Simulation summary

Formula & Space group & Method & Occupation n_4p per Ga atom & DOS-weighted average of E − E_F over occupied Ga 4p states [eV] \\
\hline
orthorhombic YRh6Ga5 & Cmmm & r²SCAN & 2.0 & -4.33 \\